First-principles data

We ran r²SCAN on Mg₅TiPt₆ (Immm, No. 71) and found that its reflectance at 450 nm is 57 %, its reflectance at 550 nm is 62 %, its reflectance at 633 nm is 62 % and its reflectance at 650 nm is 63 %.
We ran r²SCAN on TaNb₂C₃ (C2/m, No. 12) and found that its reflectance at 450 nm is 31 %, its reflectance at 550 nm is 45 %, its reflectance at 633 nm is 54 % and its reflectance at 650 nm is 57 %.
When Ta2Pt9Zn (P4/mmm) is calculated with r²SCAN, the reflectance at 450 nm is 61 %, the reflectance at 550 nm is 57 %, the reflectance at 633 nm is 57 % and the reflectance at 650 nm is 57 %.
We ran r²SCAN on ZrNiCu (I4mm) and found that its reflectance at 450 nm is 47 %, its reflectance at 550 nm is 51 %, its reflectance at 633 nm is 51 % and its reflectance at 650 nm is 49 %.
When Zr4CoP (P4/mcc) is calculated with r²SCAN, the reflectance at 450 nm is 52 %, the reflectance at 550 nm is 55 %, the reflectance at 633 nm is 55 % and the reflectance at 650 nm is 56 %.
We ran r²SCAN on CrMn₂Rh (P4/mmm, No. 123) and found that its reflectance at 450 nm is 48 %, its reflectance at 550 nm is 48 %, its reflectance at 633 nm is 48 % and its reflectance at 650 nm is 49 %.
We ran r2SCAN+U on Sr2CrReO6 (Fm-3m) and found that its reflectance at 450 nm is 29 %, its reflectance at 550 nm is 18 %, its reflectance at 633 nm is 15 % and its reflectance at 650 nm is 14 %.
When Ti₂Co₂Au (P4/mbm, No. 127) is calculated with r²SCAN, the reflectance at 450 nm is 58 %, the reflectance at 550 nm is 54 %, the reflectance at 633 nm is 54 % and the reflectance at 650 nm is 54 %.